| formula | system | functional | remark | projectile depth position (t = 42 fs) [angstrom] | projectile depth position (t = 55.1 fs) [angstrom] | projectile depth position (t = 116.8 fs) [angstrom] | projectile depth position (t = 167.3 fs) [angstrom] | projectile depth position (t = 220.2 fs) [angstrom] | projectile depth position (t = 253.4 fs) [angstrom] |
|---|---|---|---|---|---|---|---|---|---|
| reconstructed bare β-Si₃N₄(0001) | one impact of a neutral 25 eV Ar atom, θ = 0° from the surface normal, impact parameter b = 0.67 Å (N, depth 0.5 Å) and 1.64 Å (Si, depth 0.9 Å), T_slab = 0 K, depth = 0 at the topmost host atom, negative above | r2SCAN molecular dynamics | one trajectory, not a mean | 0.21 | 0.55 | 0.99 | -0.04 | -1.82 | -3.03 |